First-principles data

GGA-PBEsol run on a 4-atom Ta cluster on bare β-Si3N4(0001), lowest form found, unreacted with the surface (remark: the same calculation in r2SCAN+rVV10 missed its lab check; an atom lies within the surface; rests on an intact structure that is metastable against reacting with the surface; a cluster fell apart in this method; the surface is metastable, as it has a lower form) finished: energy per atom relative to the bulk metal = 0.59 eV, binding energy per atom against free atoms (positive if bound) = 8.34 eV, energy to split into adsorbed clusters of 2 and 2 atoms = 0.46 eV